Calculated properties

Q: What does AMSET (r²SCAN's bands fitted to HSE06's, with spin-orbit coupling) give for β-TeO₂ in Pbca, no. 61 (temperature: 300, bands: hse06, carriers: holes, doping: 19)?
A: The AMSET thermopower at 300 K for 10¹⁹ cm⁻³ hole doping is 278 uV/K.

Q: What does AMSET (r²SCAN's bands fitted to HSE06's, with spin-orbit coupling) give for SrPb₃Ti₄O₁₂ in I4mm, no. 107 (temperature: 300, bands: hse06, carriers: holes, doping: 19)?
A: The AMSET thermopower at 300 K for 10¹⁹ cm⁻³ hole doping is 190 uV/K, the maximum p-type power factor at 300 K from AMSET is 4.0 μW/(cm K²) and the maximum p-type thermoelectric figure of merit at 300 K (assumed κ_L) is 0.10.